Calculated properties

Q: What does DFT (r2SCAN) give for Mn2PtAl (No. 139)?
A: The net magnetic moment μ is 0.0 μB/atom.

Q: What does hybrid DFT (HSE06) give for Tl2SrF4 (No. 139)?
A: The static relative permittivity is 9.

Q: What does r2SCAN+rVV10 give for Nb3TeI7 (No. 156)?
A: The net magnetic moment μ is 0.0 μB/atom.

Task: estimate the optB86b-vdW result for ThNI (P4/nmm).
Answer: net magnetic moment μ 0.0 μB/atom

Task: estimate the DFT (r2SCAN) result for calcium iodate (No. 4).
Answer: bulk modulus B 22 GPa

Task: estimate the the learned potential PET-MAD, at its own relaxed structure and not DFT's result for niobium oxide diiodide (No. 71).
Answer: V0 (MLIP-relaxed structure) 29.11 A^3/atom, formation energy ΔEf with structures relaxed and evaluated by a machine-learned interatomic potential -1.427 eV/atom and MLIP energy above competing phases (MLIP-relaxed structures) 13 meV per atom

Q: What does DFT (r2SCAN) give for Li2MgPt2Al3 (No. 115)?
A: The minimum ħω_p over polarizations is 6.31 eV, the total solar absorptance of a smooth, flat surface is 24 %, the plasmonic quality factor −ε1/ε2 at 633 nm is 3.66, the spectral reflectance at 633 nm is 86 % and the daylight transmittance at a film thickness of 10 nm is 72 %.

Q: What does DFT (r2SCAN) give for Nb5W (No. 164)?
A: The calculated electronic band gap is 0.0 eV.

Q: What does r2SCAN+rVV10 give for Li5InS2 (No. 129)?
A: The formation energy from the elements is -1.2 eV/atom.

Q: What does rev-vdW-DF2 give for ordered Ba0.5Ca0.5HI (No. 99)?
A: The atomic volume is 26 A^3/atom.

Task: estimate the r2SCAN+rVV10 result for sodium hydroxide (No. 14).
Answer: crystallographic density Dx 2.29 g/cm³, decomposition energy (negative if stable) -140 meV per atom and cohesive energy per atom 3.58 eV/atom
Experiment gives NaOH (Cmcm) a density of 2.03 g/cm³ and a cohesive energy of 999.75 kJ/mol (enthalpy of atomisation at 298 K).

Task: estimate the r2SCAN, for the best-conducting or the mean polarisation result for MgTi4N5 (No. 71) (remark: above a zero of ε1 at 2.04 eV that is too damped to count).
Answer: lowest plasmon energy for the most conductive or the average polarisation 11.74 eV

Task: estimate the DFT (r2SCAN) result for monoclinic sodium hexafluoroscandate (remark: without LO-TO splitting).
Answer: ω_max(Γ) 517 cm^-1

Q: What does r2SCAN+rVV10 give for ZnZrNI3 (Pmmn)?
A: The atomic volume is 30 A^3/atom.

Q: What does DFT (r2SCAN) give for ordered Mg0.5Cd0.5Pd (No. 123)?
A: The atomic volume is 16 A^3/atom.

Q: What does perturbation theory (r2SCAN) give for ordered Ga0.5Al0.5S (No. 156) (temperature: 300, bands: hse06, carriers: holes, doping: 19)?
A: The high-frequency dielectric constant ε∞ used in the AMSET calculation is 5.5.